DFT-LDA gives C₄O₄Os (Ibam, no. 72) (remark: doubtful) a CBM effective mass of 1.88 mₑ.
LDA (VWN) gives Na2InBiI6 (R3) (remark: doubtful) a CBM effective mass of 0.60 mₑ.
HSE gives BiLiO₆Sc₂ (R3, no. 146) (under biaxial strain of -0.75% in the (0001) plane) a CBM effective mass of 0.76 mₑ.
HSE predicts that SnS₂ (tin disulfide) (Fd-3m, no. 227) (sheared by +3.6% between the [001] and [110] axes) has a CBM effective mass of 0.39 mₑ.
r2SCAN+D3(BJ) gives BrI₂NbO (C2/m, no. 12) (under biaxial strain of -1% in the (010) plane) a CBM effective mass of 2.24 mₑ.
HSE gives Cs₂H₆Si (Fm-3m, no. 225) (ε_[001] = +1%, uniaxial) a CBM effective mass of 0.43 mₑ.
GGA-PBEsol predicts that chalcopyrite copper aluminum ditelluride (ε_[001] = -2.25%, uniaxial) has a CBM effective mass of 0.10 mₑ.
SCAN gives Cl₃CuNa₂ (I4/mmm, no. 139) a CBM effective mass of 0.40 mₑ.
HSE predicts that Br₂FHPb₂ (P-4m2, no. 115) has a CBM effective mass of 0.37 mₑ.
MS-B86bl predicts that CaHHgP (P6₃mc, no. 186) has a CBM effective mass of 0.13 mₑ.
HSE predicts that GdHO (R-3m, no. 166) has a CBM effective mass of 0.68 mₑ.
HSE06+D3 predicts that α-KrF2 (I4/mmm) has a CBM effective mass of 1.15 mₑ.
SG4 gives Xe (xenon) (P6₃/mmc, no. 194) a CBM effective mass of 0.47 mₑ.
r²SCAN predicts that Ge₃SSe₄Sn₂ (R3m, no. 160) has a CBM effective mass of 0.29 mₑ.
r²SCAN predicts that CdPb4S3Se2 (I4/mmm) has a CBM effective mass of 0.28 mₑ.
revTPSS predicts that Ga2BN3 (Imm2) (at 2.5 GPa) has a CBM effective mass of 0.27 mₑ.
r2SCAN+D3(BJ) gives AlBNa₂Se₄ (I-4, no. 82) a CBM effective mass of 0.24 mₑ.
r2SCAN+rVV10 predicts that C₆H₄S₄ (P2₁/c, no. 14) (at 6 GPa) has a CBM effective mass of 0.92 mₑ.
SCAN gives Ge₂PbSe₂Te (P3m1, no. 156) a CBM effective mass of 0.22 mₑ.
GGA-PBEsol predicts that CKN₅O₂ (Cc, no. 9) (-1.5% (001) biaxial strain, out-of-plane dimension fixed) (remark: doubtful) has a CBM effective mass of 5.34 mₑ.
r2SCAN+D3(BJ) gives C₁₀H₁₂Sb₂O₄ (P-1, no. 2) a CBM effective mass of 1.57 mₑ.
r2SCAN+D3(BJ) predicts that C₁₀H₁₀O₄Te₂ (P-1, no. 2) (at 1 GPa) has a CBM effective mass of 1.24 mₑ.
SCAN predicts that Li₂SeTa₂Te₃ (P3m1, no. 156) (at 4 GPa) (remark: doubtful: the cell isn't fully relaxed) has a CBM effective mass of 0.42 mₑ.
r²SCAN gives BMg₂N₃Zn (P6₃/mmc, no. 194) (under biaxial strain of -2.25% in the (0001) plane) a CBM effective mass of 0.25 mₑ.